Simulation summary

formula & symmetry & system & functional & remark & result \\
\hline
HfCuZn6 & P4/mmm & - & r²SCAN & without LO-TO splitting & highest optical phonon frequency at Γ 209 cm⁻¹ \\
rhombohedral BrCa$_{2}$P & R$\bar{3}$m, No. 166 & - & GGA-PBEsol & without LO-TO splitting & highest optical phonon frequency at Γ 265 cm⁻¹ \\
YAg2Ga2 & I4/mmm & - & GGA-PBEsol & - & density of states N(E) averaged over approximately E$_{F}$ ± 0.2 eV 0.525 states/eV per atom; Voigt–Reuss–Hill shear modulus 29.10 GPa; E$_{Hill}$ 79.20 GPa; stiffness matrix element C11 116.1 GPa; stiffness matrix element C12 74.79 GPa; stiffness matrix element C13 86.46 GPa \\
rhombohedral C$_{6}$Si$_{5}$Zr & R3, No. 146 & with the lattice vectors of TiSi$_{5}$C$_{6}$ & GGA-PBEsol & without LO-TO splitting & highest optical phonon frequency at Γ 931 cm⁻¹ \\
monoclinic AsCl$_{2}$PTe$_{2}$ & Pm, No. 6 & - & rVV10 & - & average volume per atom 26.6 A^3/atom \\
orthorhombic N$_{4}$O$_{2}$Ti$_{3}$Zr & Amm2, No. 38 & - & GGA-PBEsol & doubtful: it relaxed to a cell whose proportions differ from the given one's by over 8% & computed band gap 0.63 eV \\
tetragonal Al$_{2}$GdZn$_{2}$ & I4/mmm, No. 139 & - & GGA-PBEsol & - & bulk modulus 86 GPa \\
trigonal ordered CGe$_{0.5}$Si$_{4.5}$ & P3m1, No. 156 & - & GFN1-xTB (tight binding) & - & Voigt–Reuss–Hill shear modulus 21.43 GPa; E$_{Hill}$ 59.69 GPa; stiffness matrix element C11 118.5 GPa; stiffness matrix element C12 90.74 GPa; stiffness matrix element C13 52.48 GPa; stiffness matrix element C33 214.4 GPa \\